Computed values

## Ti2CoCuAl4 [R-3m], neutral Al vacancy (8-fold site), 32-atom cell, from the pure elements
DFT (PBEsol) results
defect formation energy: -0.69 eV

## Ba8Ir4Al3Ga [R3m]
r2SCAN meta-GGA results
calculated band gap: 0.00 eV

## β-gallium sesquioxide [C2/m], Fe replacing Ga (6-fold site), 1 in every 16 substituted
HSE06 hybrid DFT results
calculated largest energy gap near the Fermi level: 4.099 eV
calculated highest occupied to lowest unoccupied eigenvalue gap: 4.099 eV
total spin moment per cell: 5 Bohr magnetons
maximum spin magnetic moment on a single atom: 4.165 Bohr magnetons
observed: undoped Ga2O3 (β, C2/m): band gap 4.85 eV

## β-NaFeO2-type magnesium tin nitride (100) surface, slab thickness = 8.9 Å
r2SCAN meta-GGA results
E_vac − E_CBM: 4.37 eV

## ZrPd2Cu, thin (100)-oriented layer, film thickness ca. 8 Å, Miller indices {110} in the underlying tetragonal lattice, Au substitution at the outermost Cu positions
r2SCAN meta-GGA results
electron work function: 4.28 eV

## Ba2SrAg (11-20) surface [R3m], slab thickness = 9.0 Å
vdW-DF3-opt2 results
electron work function: 2.70 eV

## YHf2Rh3 [P4/mmm]
PET-OMat-S (machine-learned potential) results
B0: 138 GPa

## Co3AgCu3 (11-20) surface [R3m], slab thickness = 6.4 Å
DFT-LDA results
magnetic moment: 0.72 μB/atom

## CoNi2Al4 (001) surface [C2/m], slab thickness = 12.4 Å
r2SCAN meta-GGA results
E_surf: 2.50 J/m2

## CoAlGe [P4/nmm], (100) surface, 11.7 Å film
DFT-LDA results
density of states N(E) averaged over approximately EF ± 0.2 eV: 0.562 states/eV per atom
degree of spin polarisation around EF: 2.69 %
maximum spin magnetic moment on a single atom: 0.139 Bohr magnetons

## VNbW2O10 [P4mm], neutral W interstitial, 28-atom cell, from the pure elements
DFT (PBEsol) results
remark: doubtful
defect formation energy: 2.92 eV

## Fe3Ge (311) surface [Pm-3m], slab thickness = 5.4 Å
r2SCAN meta-GGA results
magnetic moment: 2.05 μB/atom

## Cd5S2Se3 (100) surface [I-4m2], slab thickness = 4.2 Å
DFT (PBEsol) results
E_surf: 0.31 J/m2

## UAuSn [P63/mmc], (11-20) surface, 5.0 Å film
DFT (PBEsol) results
electron work function: 4.08 eV

## Nb (columbium) [P63/mmc]
DFT (PBEsol) results
calculated band gap: 0.00 eV
observed: Nb (Im-3m): band gap 0 eV (a metal, no gap)

## Ru5Ir6Co (001) surface [Immm], slab thickness = 17.0 Å
r2SCAN meta-GGA results
electron work function: 5.21 eV

## InGaAs2 [Amm2]
optB88-vdW results
density of states N(E) averaged over approximately EF ± 0.4 eV: 0.337 states/eV per atom

## VIr3In2 (110) surface [P4/mmm], slab thickness = 8.2 Å
r²SCAN-L results
electron work function: 4.57 eV

## Hf2AlB6 (10-10) surface [P6/mmm], slab thickness = 18.5 Å
mBEEF results
calculated band gap: 0.00 eV

## Ca2RhPt3Sn4 [P-4m2], neutral Pt vacancy (4-fold site), supercell size: 30 atoms
DFT (PBEsol) results
density of states N(E) averaged over approximately EF ± 0.4 eV: 0.468 states/eV per atom

## Ta4NbV3W4Mo4 [Amm2]
PET-MAD-S 1.6 (machine-learned potential) results
GH: 67.29 GPa
polycrystalline Young's modulus (Hill): 179.8 GPa
max. Γ phonon freq. (computed cell): 245.2 cm^-1
energy relative to the composition-weighted average of TaNbWMo and TaVWMo in their Cmmm forms: 8.999 meV atom⁻¹
Poisson's ratio (Voigt–Reuss–Hill average): 0.336
longitudinal acoustic velocity (polycrystalline average): 4.486 km s⁻¹

## LaPtNi3Pd [Imma]
MACE-MPA-0 (machine-learned potential) results
Debye characteristic temperature from elastic data: 302.8 K

## Fe3CuSb4Te4 [Pm]
HSE06 hybrid DFT results
remark: not the ground state; doubtful
formation energy from the elements: -0.03 eV per atom

## Y8ZnTe4Se3 [R-3m], neutral Te vacancy (site 1 of 2), 32-atom cell, from the pure elements
DFT (PBEsol) results
defect formation energy: 3.92 eV

## Zr2TiAu [P4/mmm], neutral Zr vacancy, supercell size: 32 atoms
r2SCAN meta-GGA results
density of states N(E) averaged over approximately EF ± 0.4 eV: 0.809 states/eV per atom

## NbW2 (100) surface [Cmmm], slab thickness = 4.8 Å
HSE06 hybrid DFT results
density of states N(E) averaged over approximately EF ± 0.2 eV: 0.751 states/eV per atom

## NbRuNiAl (110) surface [F-43m], slab thickness = 8.6 Å
BLYP results
remark: doubtful: it includes the strain energy of another functional's geometry
E_surf: 1.39 J/m2

## Ti4Pd4Zn [I4/mmm], neutral Zn-on-Ti antisite, 27-atom cell, from the pure elements
DFT (PBEsol) results
defect formation energy: 0.07 eV

## Pd2AuCu3 [P4/mmm]
PET-OMAD-S (machine-learned potential) results
remark: without LO-TO splitting
top zone-centre optical mode: 216 cm^-1

## BeZnS2, thin (010)-oriented layer, roughly 7 Å in thickness, a {110} face of the cubic parent, outermost sulfur substituted with selenium
HSEsol results
calculated lowest direct bandgap: 4.092 eV

## CaMoO4 (calcium molybdenum oxide) [I41/amd], vanadium replacing Mo, 1 in every 6 substituted
LDA+U results
total spin moment per cell: 1 Bohr magnetons
maximum spin magnetic moment on a single atom: 0.232 Bohr magnetons

## CeScSb (001) surface [I4/mmm], slab thickness = 8.1 Å
r2SCAN meta-GGA results
electron work function: 2.35 eV